First-principles data

| crystal | case | theory | remark | result |
|---|---|---|---|---|
| monoclinic zirconium dioxide | nitrogen in an interstitial position, charge -2, spin 1/2, about C1 symmetry, nucleus: O with 4 Zr at 2.09 to 2.87 Å, 2.42 Å from the atom with the most spin | HSE06 hybrid DFT | this charge is never the stable one | isotropic ¹⁷O hyperfine coupling a -1.21 MHz; axial ¹⁷O hyperfine coupling b (A∥ = a + 2b) -2.79 MHz; quadrupole coupling eQVzz/h of ¹⁷O 1.79 MHz; field-gradient asymmetry η 0.24; net spin on the atom (in its Voronoi cell) 0.018 electrons; net p spin on the atom (in its PAW sphere) 0.015 electrons |
| gaseous WOCl2 | name: dichlorooxotungsten | binary-encounter-Bethe (BEB) theory on Hartree-Fock orbitals with an ωB97M-V threshold | not checked against measurements; Hartree-Fock's electronic state may differ from DFT's; a ground state's spin is unsure | electron-impact ionization rate coefficient (Maxwellian electrons, kT = 2 eV) 1.8e-16 m³/s; electron-impact ionization rate coefficient (Maxwellian electrons, kT = 3 eV) 1.7e-15 m³/s; electron-impact ionization rate coefficient (Maxwellian electrons, kT = 5 eV) 1.3e-14 m³/s; electron-impact ionization rate coefficient (Maxwellian electrons, kT = 10 eV) 7.2e-14 m³/s |
| S at the Σ3(111)[1$\bar{1}$0] coherent twin boundary in fcc Ir | on Ir sites, solute coverage 3.12 atoms/nm² | PBEsol with spin–orbit coupling + Landauer transport | the same calculation in r2SCAN missed its lab check on pure metals' clean boundaries; may not be converged | specific resistance added to the clean boundary's 0.301 fΩ m²; specific resistance 0.438 fΩ m²; mean electron reflection probability 44.3 %; Landauer conductance per area 1.010 ×10¹⁵ S/m² |
| one Rh atom on free-standing monolayer 1T-HfS2 with one S vacancy in the upper face | - | RPBE on r²SCAN+rVV10 geometries | the same calculation in r2SCAN+rVV10 missed its lab check; may not be converged | binding energy (at its deepest site, against the free atom, positive if bound) 4.61 eV; energy relative to the free atom (at the transition state for passing through) -2.99 eV; energy relative to an adatom on the pristine sheet (at its deepest site) -1.00 eV; energy relative to an adatom on the pristine sheet (at the transition state for passing through) 0.63 eV |